HfV2S6 in P-31m / r2SCAN meta-GGA / magnetization M: 0.22 Bohr magnetons per atom
L10 NiFe in P4/mmm, +1.5% uniaxial strain along [100] / TPSS / magnetization M: 1.64 Bohr magnetons per atom; vs lab value: unstrained Fe0.5Ni0.5 (alloy, Fm-3m): saturation moment per atom 1.56 μB (single crystal, 300 K, disordered, volume magnetization)